Simulation summary

## CaLaMg2Ag4 (R-3m)
DFT-r2SCAN results
formation energy: -0.23 eV per atom

## Rb3SeF7 (P4/mbm)
DFT-HSE06 results
calculated minimum direct band gap: 5.87 eV
calculated electronic band gap Eg with SOC included: 5.67 eV

## Fr₄ZnAs₂ (R3̄m)
r2SCAN+rVV10 shifted to the HSE06 gap results
calculated energy difference ΔE (absorption onset minus band gap): 1.05 eV
energy at which direct absorption first reaches 10 per micrometre: 2.30 eV
α at 589 nm (direct transitions only): 5.2 per μm
η_max of an ideal 0.5 μm thick solar cell (direct transitions only): 9.3 %

## C₁₆H₁₀N₄O₂ (P1̄)
r2SCAN+rVV10 results
per-atom electron population of the occupied N(2p) states: 3.2
barycentre of the filled part of the N 2p band referenced to the valence band edge Ev: -4.85 eV

## YbCuBi (P6₃/mmc)
DFT-r2SCAN results
density of states at the Fermi energy: 0.24 per eV per atom

## CoCrO₄ (I4₁md)
r2SCAN+U results
bare plasma frequency ωpl: 1.58 eV
rms band velocity at the Fermi level: 2.01 ×10⁵ m/s
ρ·λ: 41.2 ×10⁻¹⁶ Ω m²
minimum unscreened plasma frequency: 1.55 eV
plasma frequency along the direction where it is highest: 1.65 eV
resistivity scaling figure of merit ρλ for the best axis: 36.2 ×10⁻¹⁶ Ω m²

## Ca3Au4In2Ga2 (P-3m1)
DFT-r2SCAN results
unscreened plasma energy of the conduction electrons: 4.82 eV
lowest principal unscreened plasma frequency: 4.50 eV
lowest plasmon energy ħω_pl: 11.44 eV
LSPR quality factor −ε′/ε″ (λ = 633 nm): 0.12
percentage of solar radiation absorbed by an opaque slab: 38 %
daylight transmittance of a 10 nm film: 25 %

## Ta₅Mn₄Rh (P4/mmm)
DFT-r2SCAN results
absolute local spin moment on Rh including SOC: 0.43 μB
total ms (with SOC): 0.73 μB per formula unit

## La₂Pt₆ZnB (R3̄m)
DFT-r2SCAN results
real part of the dielectric function at 633 nm: 6.4
imaginary part of the dielectric constant at a wavelength of 633 nm: 23

## SrIn₃Al (I4mm)
DFT-r2SCAN results
remark: metallic, and in good metals electrons carry most of the heat
B/G ratio: 2.57
P-wave velocity VP: 3.52 km/s
transverse sound velocity: 1.78 km/s
Debye velocity: 2.00 km/s
θD: 198 K
minimum phonon thermal conductivity: 0.44 W m-1 K-1

## In₃SnTe₄ (I4/mmm)
r2SCAN+rVV10 results
resistivity–mean free path product along the worst axis: 20.2 ×10⁻¹⁶ Ω m²

## NiAsP (P2₁3)
DFT-r2SCAN results
imaginary part of the interband dielectric function at 3 eV: 32
imaginary part of the interband dielectric function at 5 eV: 9.2